Simulation summary

gas-phase abstraction reaction of MoOCl4 with CH3 to give MoOCl3 and CH3Cl by transition-state theory with Eckart tunneling on CCSD(T)//ωB97X-D3(BJ) (remark: not checked against measurements; overstated, as the saddle lies below the reactants; its basis overbinds saddles with such heavy atoms, so the barrier is probably too low) → log10 of the rate constant in cm³ molecule⁻¹ s⁻¹ (100 °C, high-pressure limit) -12.1, log10 of the rate constant in cm³ molecule⁻¹ s⁻¹ (200 °C, high-pressure limit) -12.0, log10 of the rate constant in cm³ molecule⁻¹ s⁻¹ (300 °C, high-pressure limit) -11.9, log10 of the rate constant in cm³ molecule⁻¹ s⁻¹ (400 °C, high-pressure limit) -11.8
abstraction reaction SiHCl3 + H → SiCl3 + H2 in the gas phase by transition-state theory with Eckart tunneling on PBE0-D3(BJ)//ωB97X-D3(BJ) → log10 of the rate constant in cm³ molecule⁻¹ s⁻¹ (100 °C, high-pressure limit) -10.8, log10 of the rate constant in cm³ molecule⁻¹ s⁻¹ (200 °C, high-pressure limit) -10.7, log10 of the rate constant in cm³ molecule⁻¹ s⁻¹ (300 °C, high-pressure limit) -10.6, log10 of the rate constant in cm³ molecule⁻¹ s⁻¹ (400 °C, high-pressure limit) -10.5
the gas-phase reaction Hf(MeCp)2(CH3)2 + SiH3OH → Hf(OSiH3)(MeCp)2(CH3) + CH4, second reactant: a molecular model of a lone silanol, in its smallest model; surface modeled: silica by transition-state theory with Eckart tunneling on PBE0-D3(BJ)//ωB97X-D3(BJ) (remark: not checked against measurements) → log10 of the rate constant in cm³ molecule⁻¹ s⁻¹ (100 °C, high-pressure limit) -17.3, log10 of the rate constant in cm³ molecule⁻¹ s⁻¹ (200 °C, high-pressure limit) -17.1, log10 of the rate constant in cm³ molecule⁻¹ s⁻¹ (300 °C, high-pressure limit) -16.9, log10 of the rate constant in cm³ molecule⁻¹ s⁻¹ (400 °C, high-pressure limit) -16.8
gas-phase ligand-exchange reaction In(CH3)3 + SiH2I2 → In(CH3)2I + SiH2ICH3 by transition-state theory with Eckart tunneling on ωB97M-V//ωB97X-D3(BJ) (remark: not checked against measurements) → log10 of the rate constant in cm³ molecule⁻¹ s⁻¹ (100 °C, high-pressure limit) -25.6, log10 of the rate constant in cm³ molecule⁻¹ s⁻¹ (200 °C, high-pressure limit) -23.5, log10 of the rate constant in cm³ molecule⁻¹ s⁻¹ (300 °C, high-pressure limit) -22.2, log10 of the rate constant in cm³ molecule⁻¹ s⁻¹ (400 °C, high-pressure limit) -21.2
the gas-phase abstraction ScCl3 + H → ScCl2 + HCl by transition-state theory with Eckart tunneling on PBE0-D3(BJ)//ωB97X-D3(BJ) (remark: not checked against measurements; in ωB97M-V at 300 °C it's limited by the products' separation, so only an upper bound; overstated, as the saddle lies below the reactants) → log10 of the rate constant in cm³ molecule⁻¹ s⁻¹ (100 °C, high-pressure limit) -18.4, log10 of the rate constant in cm³ molecule⁻¹ s⁻¹ (200 °C, high-pressure limit) -16.1, log10 of the rate constant in cm³ molecule⁻¹ s⁻¹ (300 °C, high-pressure limit) -14.7, log10 of the rate constant in cm³ molecule⁻¹ s⁻¹ (400 °C, high-pressure limit) -13.7
gas-phase protolysis Cu(iPr-amd) + CH3OH → Cu(CH3O) + HiPr-amd, HiPr-amd: N,N'-diisopropylacetamidine, iPr-amd: N,N'-diisopropylacetamidinate by transition-state theory with Eckart tunneling on PW6B95-D3(BJ)//ωB97X-D3(BJ) (remark: the same calculation in ωB97M-V missed its lab check on rates; in ωB97M-V at 300 °C it's limited by the products' separation, so only an upper bound; overstated, as the saddle lies below the reactants; the pair may be trapped as a complex) → log10 of the rate constant in cm³ molecule⁻¹ s⁻¹ (100 °C, high-pressure limit) -17.3, log10 of the rate constant in cm³ molecule⁻¹ s⁻¹ (200 °C, high-pressure limit) -15.4, log10 of the rate constant in cm³ molecule⁻¹ s⁻¹ (300 °C, high-pressure limit) -14.2, log10 of the rate constant in cm³ molecule⁻¹ s⁻¹ (400 °C, high-pressure limit) -13.3
gas-phase reaction MoO2Br2 + SiF(OSiH3)3 → MoO(OSi(OSiH3)3)Br2F, second reactant: a molecular model of a fluoride; surface modeled: silica by transition-state theory with Eckart tunneling on r²SCAN-D4//ωB97X-D3(BJ) (remark: not checked against measurements; part of the path wasn't followed, so the barrier may be higher) → log10 of the rate constant in cm³ molecule⁻¹ s⁻¹ (100 °C, high-pressure limit) -27.8, log10 of the rate constant in cm³ molecule⁻¹ s⁻¹ (200 °C, high-pressure limit) -25.4, log10 of the rate constant in cm³ molecule⁻¹ s⁻¹ (300 °C, high-pressure limit) -23.9, log10 of the rate constant in cm³ molecule⁻¹ s⁻¹ (400 °C, high-pressure limit) -22.8
gas-phase reaction SiCl(CH3)3 + SiH3OH → Si(CH3)3(OSiH3) + HCl, second reactant: a molecular model of a lone silanol, in its smallest model; surface modeled: silica by transition-state theory with Eckart tunneling on PBE0-D3(BJ)//ωB97X-D3(BJ) (remark: not checked against measurements) → log10 of the rate constant in cm³ molecule⁻¹ s⁻¹ (100 °C, high-pressure limit) -29.6, log10 of the rate constant in cm³ molecule⁻¹ s⁻¹ (200 °C, high-pressure limit) -26.5, log10 of the rate constant in cm³ molecule⁻¹ s⁻¹ (300 °C, high-pressure limit) -24.5, log10 of the rate constant in cm³ molecule⁻¹ s⁻¹ (400 °C, high-pressure limit) -23.0
the gas-phase reaction CH3CH2SH + cyclo[CH2SiH2CH2SiH2] → CH3CH2SSiH2CH2SiH2CH3, second reactant: a molecular model of a carbosilane ring of two Si; surface modeled: a low-k organosilicate by transition-state theory with Eckart tunneling on PBE0-D3(BJ)//ωB97X-D3(BJ) (remark: not checked against measurements) → log10 of the rate constant in cm³ molecule⁻¹ s⁻¹ (100 °C, high-pressure limit) -35.5, log10 of the rate constant in cm³ molecule⁻¹ s⁻¹ (200 °C, high-pressure limit) -31.2, log10 of the rate constant in cm³ molecule⁻¹ s⁻¹ (300 °C, high-pressure limit) -28.4, log10 of the rate constant in cm³ molecule⁻¹ s⁻¹ (400 °C, high-pressure limit) -26.3
gas-phase abstraction reaction of AlH(CH3)2 with CH3 to give AlH(CH2)(CH3) and CH4 by transition-state theory with Eckart tunneling on r²SCAN-D4//ωB97X-D3(BJ) → log10 of the rate constant in cm³ molecule⁻¹ s⁻¹ (100 °C, high-pressure limit) -16.6, log10 of the rate constant in cm³ molecule⁻¹ s⁻¹ (200 °C, high-pressure limit) -15.9, log10 of the rate constant in cm³ molecule⁻¹ s⁻¹ (300 °C, high-pressure limit) -15.4, log10 of the rate constant in cm³ molecule⁻¹ s⁻¹ (400 °C, high-pressure limit) -15.0
the gas-phase protolysis RhCl(PF3)2 + HCOOH → Rh(HCOO)(PF3)2 + HCl by transition-state theory with Eckart tunneling on r²SCAN-D4//ωB97X-D3(BJ) (remark: the same calculation in ωB97M-V missed its lab check on rates; overstated, as the saddle lies below the reactants) → log10 of the rate constant in cm³ molecule⁻¹ s⁻¹ (100 °C, high-pressure limit) -10.0, log10 of the rate constant in cm³ molecule⁻¹ s⁻¹ (200 °C, high-pressure limit) -11.0, log10 of the rate constant in cm³ molecule⁻¹ s⁻¹ (300 °C, high-pressure limit) -11.7, log10 of the rate constant in cm³ molecule⁻¹ s⁻¹ (400 °C, high-pressure limit) -12.1
insertion reaction SnCl4 + SiCl2 → Sn(SiCl3)Cl3 in the gas phase by transition-state theory with Eckart tunneling on PBE0-D3(BJ)//ωB97X-D3(BJ) (remark: the same calculation in ωB97M-V missed its lab check on rates; overstated, as the saddle lies below the reactants; may be far slower at low pressure) → log10 of the rate constant in cm³ molecule⁻¹ s⁻¹ (100 °C, high-pressure limit) -12.1, log10 of the rate constant in cm³ molecule⁻¹ s⁻¹ (200 °C, high-pressure limit) -12.6, log10 of the rate constant in cm³ molecule⁻¹ s⁻¹ (300 °C, high-pressure limit) -13.0, log10 of the rate constant in cm³ molecule⁻¹ s⁻¹ (400 °C, high-pressure limit) -13.2
gas-phase reaction HfCpCl3 + C6H5OH → Hf(OC6H5)CpCl2 + HCl, second reactant: a molecular model of a phenolic hydroxyl; surface modeled: an oxidised carbon mask, or a resist by transition-state theory with Eckart tunneling on r²SCAN-D4//ωB97X-D3(BJ) (remark: not checked against measurements) → log10 of the rate constant in cm³ molecule⁻¹ s⁻¹ (100 °C, high-pressure limit) -18.9, log10 of the rate constant in cm³ molecule⁻¹ s⁻¹ (200 °C, high-pressure limit) -18.4, log10 of the rate constant in cm³ molecule⁻¹ s⁻¹ (300 °C, high-pressure limit) -18.0, log10 of the rate constant in cm³ molecule⁻¹ s⁻¹ (400 °C, high-pressure limit) -17.8
gas-phase reaction RuO4 + HOSiH2OSiH2OH → RuO3(OSiH2OSiH2OH)(OH), path: proton relay through the neighboring OH; second reactant: a molecular model of a pair of neighbouring silanols; surface modeled: silica by transition-state theory with Eckart tunneling on PW6B95-D3(BJ)//ωB97X-D3(BJ) (remark: not checked against measurements; the direct proton transfer may be lower) → log10 of the rate constant in cm³ molecule⁻¹ s⁻¹ (100 °C, high-pressure limit) -34.1, log10 of the rate constant in cm³ molecule⁻¹ s⁻¹ (200 °C, high-pressure limit) -30.3, log10 of the rate constant in cm³ molecule⁻¹ s⁻¹ (300 °C, high-pressure limit) -27.8, log10 of the rate constant in cm³ molecule⁻¹ s⁻¹ (400 °C, high-pressure limit) -26.0
homogeneous gas-phase protolytic reaction between MoOCl4 and HCOOH producing MoO(HCOO)Cl3 and HCl by transition-state theory with Eckart tunneling on PBE0-D3(BJ)//ωB97X-D3(BJ) (remark: the same calculation in ωB97M-V missed its lab check on rates; overstated, as the saddle lies below the reactants) → log10 of the rate constant in cm³ molecule⁻¹ s⁻¹ (100 °C, high-pressure limit) -13.9, log10 of the rate constant in cm³ molecule⁻¹ s⁻¹ (200 °C, high-pressure limit) -13.8, log10 of the rate constant in cm³ molecule⁻¹ s⁻¹ (300 °C, high-pressure limit) -13.8, log10 of the rate constant in cm³ molecule⁻¹ s⁻¹ (400 °C, high-pressure limit) -13.7
the gas-phase reaction Hf(CH3)2Cp2 + Si(OH)(OSiH3)3 → Hf(OSi(OSiH3)3)(CH3)2Cp + CpH, second reactant: a molecular model of a lone silanol; surface modeled: silica by transition-state theory with Eckart tunneling on r²SCAN-D4//ωB97X-D3(BJ) (remark: not checked against measurements; part of the path wasn't followed, so the barrier may be higher) → log10 of the rate constant in cm³ molecule⁻¹ s⁻¹ (100 °C, high-pressure limit) -23.2, log10 of the rate constant in cm³ molecule⁻¹ s⁻¹ (200 °C, high-pressure limit) -22.1, log10 of the rate constant in cm³ molecule⁻¹ s⁻¹ (300 °C, high-pressure limit) -21.4, log10 of the rate constant in cm³ molecule⁻¹ s⁻¹ (400 °C, high-pressure limit) -20.8
gas-phase conversion of CrO2Cl2 to CrO2(SiH3)Cl via silylation by Si2H6 with release of SiH3Cl by transition-state theory with Eckart tunneling on r²SCAN-D4//ωB97X-D3(BJ) (remark: not checked against measurements) → log10 of the rate constant in cm³ molecule⁻¹ s⁻¹ (100 °C, high-pressure limit) -35.9, log10 of the rate constant in cm³ molecule⁻¹ s⁻¹ (200 °C, high-pressure limit) -31.4, log10 of the rate constant in cm³ molecule⁻¹ s⁻¹ (300 °C, high-pressure limit) -28.5, log10 of the rate constant in cm³ molecule⁻¹ s⁻¹ (400 °C, high-pressure limit) -26.4
gas-phase reaction Hf(CH3)2Cp2 + SiH3NHSiH3 → Hf(N(SiH3)2)(CH3)Cp2 + CH4, second reactant: a molecular model of an imide bridge; surface modeled: silicon nitride by transition-state theory with Eckart tunneling on ωB97M-V//ωB97X-D3(BJ) (remark: not checked against measurements) → log10 of the rate constant in cm³ molecule⁻¹ s⁻¹ (100 °C, high-pressure limit) -25.9, log10 of the rate constant in cm³ molecule⁻¹ s⁻¹ (200 °C, high-pressure limit) -24.2, log10 of the rate constant in cm³ molecule⁻¹ s⁻¹ (300 °C, high-pressure limit) -23.0, log10 of the rate constant in cm³ molecule⁻¹ s⁻¹ (400 °C, high-pressure limit) -22.1
gas-phase abstraction Rh(acac)3 + H → Rh(CH3C(O)CHC(CH2)O)(acac)2 + H2, acac: acetylacetonate by transition-state theory with Eckart tunneling on PBE0-D3(BJ)//ωB97X-D3(BJ) (remark: not checked against measurements) → log10 of the rate constant in cm³ molecule⁻¹ s⁻¹ (100 °C, high-pressure limit) -12.3, log10 of the rate constant in cm³ molecule⁻¹ s⁻¹ (200 °C, high-pressure limit) -11.9, log10 of the rate constant in cm³ molecule⁻¹ s⁻¹ (300 °C, high-pressure limit) -11.6, log10 of the rate constant in cm³ molecule⁻¹ s⁻¹ (400 °C, high-pressure limit) -11.3
homogeneous gas-phase protolytic reaction between MoOCl3 and HI producing MoOCl2I and HCl by transition-state theory with Eckart tunneling on PBE0-D3(BJ)//ωB97X-D3(BJ) (remark: the same calculation in ωB97M-V missed its lab check on rates) → log10 of the rate constant in cm³ molecule⁻¹ s⁻¹ (100 °C, high-pressure limit) -11.9, log10 of the rate constant in cm³ molecule⁻¹ s⁻¹ (200 °C, high-pressure limit) -12.2, log10 of the rate constant in cm³ molecule⁻¹ s⁻¹ (300 °C, high-pressure limit) -12.4, log10 of the rate constant in cm³ molecule⁻¹ s⁻¹ (400 °C, high-pressure limit) -12.5
bimolecular oxidative-addition reaction between CuCl(g) and CH4(g) producing CuH(CH3)Cl(g) by transition-state theory with Eckart tunneling on PW6B95-D3(BJ)//ωB97X-D3(BJ) (remark: the same calculation in ωB97M-V missed its lab check on rates; needs a change of spin, so may be far slower; may be far slower at low pressure; a path in another spin may be far faster) → log10 of the rate constant in cm³ molecule⁻¹ s⁻¹ (100 °C, triplet path, high-pressure limit) -57.6, log10 of the rate constant in cm³ molecule⁻¹ s⁻¹ (200 °C, triplet path, high-pressure limit) -47.6, log10 of the rate constant in cm³ molecule⁻¹ s⁻¹ (300 °C, triplet path, high-pressure limit) -41.1, log10 of the rate constant in cm³ molecule⁻¹ s⁻¹ (400 °C, triplet path, high-pressure limit) -36.4
the gas-phase silylation TaF5 + Si2Cl6 → Ta(SiCl3)F4 + SiCl3F by transition-state theory with Eckart tunneling on PW6B95-D3(BJ)//ωB97X-D3(BJ) (remark: not checked against measurements) → log10 of the rate constant in cm³ molecule⁻¹ s⁻¹ (100 °C, high-pressure limit) -31.4, log10 of the rate constant in cm³ molecule⁻¹ s⁻¹ (200 °C, high-pressure limit) -28.0, log10 of the rate constant in cm³ molecule⁻¹ s⁻¹ (300 °C, high-pressure limit) -25.8, log10 of the rate constant in cm³ molecule⁻¹ s⁻¹ (400 °C, high-pressure limit) -24.2
gas-phase conversion of MoOCl4 to MoO(SiHCl2)Cl3 via silylation by SiH2Cl2 with release of HCl by transition-state theory with Eckart tunneling on r²SCAN-D4//ωB97X-D3(BJ) (ωB97X-V for some structures) (remark: not checked against measurements) → log10 of the rate constant in cm³ molecule⁻¹ s⁻¹ (100 °C, high-pressure limit) -31.2, log10 of the rate constant in cm³ molecule⁻¹ s⁻¹ (200 °C, high-pressure limit) -27.7, log10 of the rate constant in cm³ molecule⁻¹ s⁻¹ (300 °C, high-pressure limit) -25.3, log10 of the rate constant in cm³ molecule⁻¹ s⁻¹ (400 °C, high-pressure limit) -23.6
Nb((CH3)3CN)(N(CH3)2)3 + SiH4 → Nb((CH3)3CNH)(N(CH3)2)3(SiH3) (addition, gas phase) by transition-state theory with Eckart tunneling on PW6B95-D3(BJ)//ωB97X-D3(BJ) (remark: not checked against measurements; may be far slower at low pressure) → log10 of the rate constant in cm³ molecule⁻¹ s⁻¹ (100 °C, high-pressure limit) -29.7, log10 of the rate constant in cm³ molecule⁻¹ s⁻¹ (200 °C, high-pressure limit) -26.2, log10 of the rate constant in cm³ molecule⁻¹ s⁻¹ (300 °C, high-pressure limit) -23.9, log10 of the rate constant in cm³ molecule⁻¹ s⁻¹ (400 °C, high-pressure limit) -22.2
bimolecular oxidative-addition reaction between RhCl(PF3)(g) and CH4(g) producing RhH(CH3)Cl(PF3)(g) by transition-state theory with Eckart tunneling on PBE0-D3(BJ)//ωB97X-D3(BJ) (remark: the same calculation in ωB97M-V missed its lab check on rates; needs a change of spin, so may be far slower; may be far slower at low pressure) → log10 of the rate constant in cm³ molecule⁻¹ s⁻¹ (100 °C, singlet path, high-pressure limit) -13.6, log10 of the rate constant in cm³ molecule⁻¹ s⁻¹ (200 °C, singlet path, high-pressure limit) -13.5, log10 of the rate constant in cm³ molecule⁻¹ s⁻¹ (300 °C, singlet path, high-pressure limit) -13.3, log10 of the rate constant in cm³ molecule⁻¹ s⁻¹ (400 °C, singlet path, high-pressure limit) -13.2
gas-phase ligand exchange Pt(MeCp)(CH3)3 + AlH3 → PtH(MeCp)(CH3)2 + AlH2(CH3) by transition-state theory with Eckart tunneling on PBE0-D3(BJ)//ωB97X-D3(BJ) (remark: not checked against measurements) → log10 of the rate constant in cm³ molecule⁻¹ s⁻¹ (100 °C, high-pressure limit) -18.5, log10 of the rate constant in cm³ molecule⁻¹ s⁻¹ (200 °C, high-pressure limit) -17.7, log10 of the rate constant in cm³ molecule⁻¹ s⁻¹ (300 °C, high-pressure limit) -17.1, log10 of the rate constant in cm³ molecule⁻¹ s⁻¹ (400 °C, high-pressure limit) -16.6
gas-phase insertion NbH3Cp2 + SiH2 → NbH2(SiH3)Cp2 by transition-state theory with Eckart tunneling on PW6B95-D3(BJ)//ωB97X-D3(BJ) (remark: the same calculation in ωB97M-V missed its lab check on rates; in ωB97M-V at 300 °C it's limited by collisions, so only an upper bound; overstated, as the saddle lies below the reactants; may be far slower at low pressure) → log10 of the rate constant in cm³ molecule⁻¹ s⁻¹ (100 °C, high-pressure limit) -9.4, log10 of the rate constant in cm³ molecule⁻¹ s⁻¹ (200 °C, high-pressure limit) -9.3, log10 of the rate constant in cm³ molecule⁻¹ s⁻¹ (300 °C, high-pressure limit) -9.3, log10 of the rate constant in cm³ molecule⁻¹ s⁻¹ (400 °C, high-pressure limit) -9.2
bimolecular oxidative-addition reaction between W(CO)5(g) and CH4(g) producing WH(CH3)(CO)5(g) by transition-state theory with Eckart tunneling on ωB97M-V//ωB97X-D3(BJ) (remark: this method missed its lab check on rates; may be far slower at low pressure) → log10 of the rate constant in cm³ molecule⁻¹ s⁻¹ (100 °C, high-pressure limit) -21.7, log10 of the rate constant in cm³ molecule⁻¹ s⁻¹ (200 °C, high-pressure limit) -19.6, log10 of the rate constant in cm³ molecule⁻¹ s⁻¹ (300 °C, high-pressure limit) -18.3, log10 of the rate constant in cm³ molecule⁻¹ s⁻¹ (400 °C, high-pressure limit) -17.3
gas-phase oxidative addition RhCp + CH3OH → RhH(CH3O)Cp by transition-state theory with Eckart tunneling on PW6B95-D3(BJ)//ωB97X-D3(BJ) (remark: the same calculation in ωB97M-V missed its lab check on rates; needs a change of spin, so may be far slower; may be far slower at low pressure) → log10 of the rate constant in cm³ molecule⁻¹ s⁻¹ (100 °C, singlet path, high-pressure limit) -16.3, log10 of the rate constant in cm³ molecule⁻¹ s⁻¹ (200 °C, singlet path, high-pressure limit) -16.0, log10 of the rate constant in cm³ molecule⁻¹ s⁻¹ (300 °C, singlet path, high-pressure limit) -15.8, log10 of the rate constant in cm³ molecule⁻¹ s⁻¹ (400 °C, singlet path, high-pressure limit) -15.6
gas-phase conversion of HfI4 to Hf(SiH3)I3 via silylation by SiH4 with release of HI by transition-state theory with Eckart tunneling on PW6B95-D3(BJ)//ωB97X-D3(BJ) (remark: not checked against measurements) → log10 of the rate constant in cm³ molecule⁻¹ s⁻¹ (100 °C, high-pressure limit) -38.8, log10 of the rate constant in cm³ molecule⁻¹ s⁻¹ (200 °C, high-pressure limit) -33.1, log10 of the rate constant in cm³ molecule⁻¹ s⁻¹ (300 °C, high-pressure limit) -29.3, log10 of the rate constant in cm³ molecule⁻¹ s⁻¹ (400 °C, high-pressure limit) -26.7
bimolecular oxidative-addition reaction between RhCl(PF3)(g) and NH3(g) producing RhH(NH2)Cl(PF3)(g) by transition-state theory with Eckart tunneling on PBE0-D3(BJ)//ωB97X-D3(BJ) (remark: the same calculation in ωB97M-V missed its lab check on rates; needs a change of spin, so may be far slower; may be far slower at low pressure) → log10 of the rate constant in cm³ molecule⁻¹ s⁻¹ (100 °C, singlet path, high-pressure limit) -14.9, log10 of the rate constant in cm³ molecule⁻¹ s⁻¹ (200 °C, singlet path, high-pressure limit) -14.7, log10 of the rate constant in cm³ molecule⁻¹ s⁻¹ (300 °C, singlet path, high-pressure limit) -14.4, log10 of the rate constant in cm³ molecule⁻¹ s⁻¹ (400 °C, singlet path, high-pressure limit) -14.3
gas-phase reaction SiCl3(CH2CH2CH3) + cyclo[OSiH2OSiH2] → SiCl2(CH2CH2CH3)(OSiH2OSiH2Cl), second reactant: a molecular model of a siloxane ring of two Si; surface modeled: silica by transition-state theory with Eckart tunneling on PW6B95-D3(BJ)//ωB97X-D3(BJ) (remark: not checked against measurements) → log10 of the rate constant in cm³ molecule⁻¹ s⁻¹ (100 °C, high-pressure limit) -19.8, log10 of the rate constant in cm³ molecule⁻¹ s⁻¹ (200 °C, high-pressure limit) -18.9, log10 of the rate constant in cm³ molecule⁻¹ s⁻¹ (300 °C, high-pressure limit) -18.3, log10 of the rate constant in cm³ molecule⁻¹ s⁻¹ (400 °C, high-pressure limit) -17.8